Simulation summary

Task: estimate the PET-OMAD-S (machine-learned potential) result for Zn2SeTe (P3m1).
Answer: Voigt–Reuss–Hill shear modulus 25.01 GPa, isotropic Young's modulus in the Voigt–Reuss–Hill (VRH) scheme 65.12 GPa, c11 90.32 GPa, c12 41.34 GPa, c13 30.61 GPa and c33 106.9 GPa